Task: estimate the r2SCAN+rVV10 result for CsHgP in Cmcm.
Answer: volume 36.0 Å³ per atom

Task: estimate the HSE06+D3 result for HgH2PO4 in P21/c.
Answer: volume 12.8 Å³ per atom

Q: What does r2SCAN+rVV10 give for tetragonal CaNPt in P4₂/mmc?
A: The volume is 16.6 Å³ per atom.

Task: estimate the r2SCAN meta-GGA result for NaHoTi2O6 in Pmn21.
Answer: volume 10.9 Å³ per atom